SnY4SbSe2 (No. 10) by r2SCAN+rVV10 => electronic density of states N(EF) with SO coupling 0.25 per eV per atom
CuAgF6 (No. 149) by r2SCAN shifted to the HSE06 gap => computed offset of the absorption onset above the band gap 0.69 eV, threshold energy for direct absorption of 10 per micrometer 3.13 eV, coefficient of direct absorption for 589 nm light 0.00 per μm, ideal solar cell efficiency η (thickness L = 0.5 μm, direct absorption) 3.7 %